Simulation summary

Crystal & Symmetry & System & Method & Computed E_gap [eV] \\
\hline
monoclinic C₂H₇NS & #9 & pressure: 1.5 GPa & HSE06+D3 & 5.02 \\